Calculated properties

compound; space group; case; theory; result
V6WMo; P4/mmm, tetragonal; -; PET-OMAD-S (machine-learned potential); formation energy from the elements -0.1 eV atom⁻¹
SnGe9; Imm2, orthorhombic; -; PET-OMAD-S (machine-learned potential); Debye temperature (elastic) 291.9 K
BeMg3S4; I-42m, tetragonal; -; r2SCAN+rVV10; volume 20 Å^3/atom
Sr2RuGa; R3m, rhombohedral; ε_biax = +1.5% in the (0001) plane, all other strains zero; M06-SX; electronic density of states near the Fermi level (within about 0.2 eV) 0.701 states/eV per atom
PtBiTe; Pmn2_1, orthorhombic; -; r2SCAN+SOC; volume 26 Å^3/atom
HgMg3Te2Se2; Amm2, orthorhombic; -; SevenNet-0+D3(BJ) (machine-learned potential); formation energy from the elements -0.8 eV atom⁻¹
AgPbSeF; P4/nmm, tetragonal; ε_biax = -1.5% in the (001) plane, all other strains zero; r2SCAN meta-GGA; static dielectric constant κ 59
CdZn4Te4S; I-4, tetragonal; -; DFT-LDA; calculated smallest direct gap 1.190 eV